Simulation summary

Q: What does r2SCAN give for monoclinic RuCo₄Pd₃ (Cm)?
A: The density of states within about 0.2 eV of the Fermi energy is 0.743 states/eV per atom, the spin polarization near the Fermi level is -50.34 % and the largest on-site spin moment is 2.223 μ_B.

Task: estimate the r2SCAN result for cubic In₄HgPd (Fd-3m).
Answer: density of states within about 0.4 eV of the Fermi energy 0.344 states/eV per atom and ΔE relative to the P4/mmm configuration 0.982 meV atom⁻¹

Task: estimate the PBEsol result for hexagonal ZnAl₅Ag₁₂ (P-62m).
Answer: density of states within about 0.4 eV of the Fermi energy 0.206 states/eV per atom

Q: What does LDA give for triclinic C₂₀H₈Cl₂Mn₂O₈S₂ (P-1)?
A: The enthalpy of formation is -0.37 eV/atom.

Q: What does SevenNet-0 (machine-learned potential) give for cubic barium aluminum tantalate (Fm-3m)?
A: The softest optical mode frequency at q = 0 (negative if unstable) is 125.8 cm-1.

Q: What does r2SCAN+D3(BJ) give for OsHBr2Cl4 (C2/m) (-1% biaxial strain in the (100) plane)?
A: The atomic volume is 24.2 A^3/atom.

Task: estimate the HSE06 result for orthorhombic In₃PAs₂ (Immm).
Answer: enthalpy of formation -0.06 eV/atom

Task: estimate the HLE17 result for ScAuIn5 (P4/mmm).
Answer: density of states within about 0.2 eV of the Fermi energy 0.486 states/eV per atom